{"formula": "Mg25Al2O28", "sg": "C2/m", "xc": "DFT-r2SCAN", "atomic volume [Å³/atom]": 9.3}
{"formula": "Tl2Ga2Se3S", "sg": "C2/c", "xc": "DFT-r2SCAN", "shear elastic modulus [GPa]": 10, "Young's modulus of elasticity [GPa]": 26}
{"formula": "BeB2O4", "sg": "I-4", "xc": "r2SCANh", "theoretical band-gap energy [eV]": 8.63}
{"formula": "Cs2NaYBr6", "sg": "P21/c", "xc": "DFT-r2SCAN", "formation energy from the elements [eV atom⁻¹]": -2.11}
{"formula": "CuNi2S3", "sg": "R3m", "xc": "DFT-r2SCAN", "theoretical band-gap energy [eV]": 0.00}
{"formula": "ZrCu2As2", "sg": "P-3m1", "case": "(01-11) surface", "xc": "DFT-r2SCAN", "specific surface energy [J/m²]": 0.55}
{"formula": "Mg2Pd6Be", "sg": "Fm-3m", "xc": "DFT-r2SCAN", "density [g/cm³]": 8.60, "energy relative to the most stable decomposition products [meV/atom]": 62, "atomization energy per atom [eV atom⁻¹]": 4.03, "density of states at the Fermi level [per eV per atom]": 0.48}
{"formula": "Cr4Co2IrPt", "sg": "Pmmn", "xc": "DFT (LDA)", "B0 [GPa]": 320}